{"formula": "β-Ga₂Se₃ (010) surface", "case": "11.7 Å film", "xc": "GGA-PBE", "CBM depth below vacuum [eV]": 4.05}
{"formula": "tetragonal In₃AsSb₂ (100) surface", "sg": "I4̄m2, no. 119", "case": "4.5 Å film", "xc": "WC", "CBM depth below vacuum [eV]": 3.88}
{"formula": "trigonal Pb₃GeSn₂ (112̄0) surface", "sg": "P3m1, no. 156", "case": "7.1 Å film", "xc": "GGA-PBE", "CBM depth below vacuum [eV]": 4.01}
{"formula": "LaLuO₃", "case": "(112̄0) surface slab, about 8 Å thick (on the ordered crystal's own axes)", "xc": "PBE0@PBE", "CBM depth below vacuum [eV]": 0.81}
{"formula": "orthorhombic In₄GaAs₅ (100) surface", "sg": "Imm2, no. 44", "case": "8.6 Å film", "xc": "GGA-PBE", "CBM depth below vacuum [eV]": 4.07}
{"formula": "monoclinic ScAl₅N₆ (010) surface", "sg": "C2/m, no. 12", "case": "13.2 Å film", "xc": "vdW-DF-cx", "CBM depth below vacuum [eV]": 3.83}
{"formula": "rhombohedral PbSnSe₂ (112̄0) surface", "sg": "R3̄m, no. 166", "case": "8.5 Å film", "xc": "HSEsol", "CBM depth below vacuum [eV]": 3.68}
{"formula": "monoclinic Hf₂SnS₆", "sg": "C2/m, no. 12", "case": "2D sheet, 2 layers", "xc": "PW91", "CBM depth below vacuum [eV]": 5.66}
{"formula": "InAlN2", "sg": "P3m1", "case": "(11-20) surface, 6.7 Å film", "xc": "HSE06@PBE", "CBM depth below vacuum [eV]": 4.10}
{"formula": "K₂Au₂GeSe₄", "case": "(010) surface slab, about 10 Å thick (on the ordered crystal's own axes)", "xc": "PW91", "CBM depth below vacuum [eV]": 3.61}
{"formula": "rhombohedral CdZnTe₂ (112̄0) surface", "sg": "R3m, no. 160", "case": "9.0 Å film", "xc": "PW91", "CBM depth below vacuum [eV]": 3.74}
{"formula": "brookite TiO₂ (010) surface", "sg": "Pbca, no. 61", "case": "13.9 Å film", "xc": "DFT-LDA", "CBM depth below vacuum [eV]": 5.78, "experimental value": "TiO2 (phase not stated): electron affinity = 4.2 eV (approximate, solar cell photoanode)"}